half-Heusler ThNiSn, element: Ni / r2SCAN, harmonic / lowest Γ-point optical phonon frequency (r2SCAN, negative if imaginary) 141 cm^-1 / r2SCAN wavenumber of the highest optical mode at Γ excluding the non-analytical term 153 cm^-1 / lowest r2SCAN vibrational frequency among modes that double the unit cell (negative for an imaginary mode) 66 cm^-1 / phonon ω_min (r2SCAN, negative if imaginary, else 0) 0 cm^-1 / r²SCAN maximum phonon frequency ω_max 165 cm^-1 / r2SCAN phonon frequency averaged over all modes 122 cm^-1
tetragonal CaTiO3 (I4/mcm) / DFT (r2SCAN) / density 4.04 g/cm³ / energy relative to competing phases 18 meV/atom / cohesive energy per atom 6.49 eV atom⁻¹; vs measured: CaTiO3 (orthorhombic phase II, Pnma): density 4.1 g/cm³ (298 K)
MgSn2Sb2 (Cmc21) / the Boltzmann equation for a metal (on r2SCAN's electron-phonon coupling, with PBEsol's spin-orbit correction) / r2SCAN electron mean free path at 300 K, including any spin-orbit correction 4.3 nm / ρ_ph(300 K) from r2SCAN with any SOC correction 199.86 uOhm cm / ρ(300 K) for 8 nm × 8 nm wire (r2SCAN, SOC-corrected where applicable) 172.3 uOhm cm / Drude relaxation time at 300 K (r2SCAN, with any spin-orbit correction) 7.5 fs / ρ_max/ρ_min over directions (r2SCAN, SOC-corrected where applicable) 3.59 / electrical resistivity due to phonon scattering at 300 K in the direction of highest conductivity (r²SCAN plus any spin-orbit coupling correction) 127.95 uOhm cm
praseodymium tin telluride (Pr3SnTe2) (C2/c) / r2SCAN+rVV10 / elastic shear modulus 33 GPa / modulus of elasticity 84 GPa
hafnium titanium antimonide (HfTi2Sb) (P42/mmc) / r2SCAN, from the Fermi surface / ⟨ħω_p⟩ 3.03 eV
NaBa6 (P-1) / DFT (r2SCAN) (remark: the magnetic order is undecided) / magnetic moment per atom 0.1 μB/atom
CsCl-type RhBe / DFT (PBEsol) / density 8.91 g/cm³ / energy relative to competing phases -62 meV/atom / D(E_F) 0.68 per eV per atom; vs measured: density 9.036 g/cm³ (X-ray density)
YZr3Ir2 (Pmc21), (102) surface / DFT (r2SCAN) / surface energy per unit area 1.7 J m⁻²